First-principles data

We ran r2SCAN meta-GGA on AuGe<sub>3</sub>Y<sub>3</sub> [C2/m] and found that its average Bader volume per Y atom is 16.6 Å3, its average Bader volume per Au atom is 25.3 Å3 and its average Bader volume per Ge atom is 25.8 Å3.
When La8RuAu2 [C2/m] is calculated with r2SCAN meta-GGA, the average Bader volume per La atom is 29.7 Å3, the average Bader volume per Ru atom is 31.9 Å3 and the average Bader volume per Au atom is 37.1 Å3.
We ran r²SCAN+rVV10 on C<sub>8</sub>H<sub>20</sub>N<sub>6</sub>S<sub>2</sub> [Cc] and found that its average Bader volume per C atom is 7.4 Å3, its average Bader volume per H atom is 5.2 Å3, its average Bader volume per N atom is 15.0 Å3 and its average Bader volume per S atom is 30.1 Å3.
We ran r2SCAN meta-GGA on Cl<sub>2</sub>Ga<sub>2</sub>O<sub>5</sub>Sr<sub>3</sub> [P2<sub>1</sub>2<sub>1</sub>2<sub>1</sub>] and found that its average Bader volume per Sr atom is 18.1 Å3, its average Bader volume per Ga atom is 9.2 Å3, its average Bader volume per O atom is 16.5 Å3 and its average Bader volume per Cl atom is 32.0 Å3.